With PET-OMat-S (machine-learned potential), we obtain for SnC3Si8 (space group Cm) a V/N of 17.4 Å^3/atom.
With HSE06@PBE, we obtain for a two-dimensional crystal of BiSbS2I2 (space group Pmc2_1) (1 layer) a computed minimum direct energy gap of 2.568 eV.
With GGA-PBEsol, we obtain for a Ge_Ta center in TaRuBa2O6 (space group Fm-3m) (1 in 4) a near-Fermi-level density of states (DOS, window half-width ≈ 0.4 eV) of 0.349 states/eV per atom, a spin polarization P close to the Fermi level of -53.38 %, a total spin moment ms of the cell of 5.001 Bohr magnetons and a largest single-site spin moment (m_max) of 0.895 Bohr magnetons.
Calculations on Ti3HfN2(010) (space group Amm2) (6.9 Å film) with r²SCAN yield a specific surface energy of 2.35 J/m2.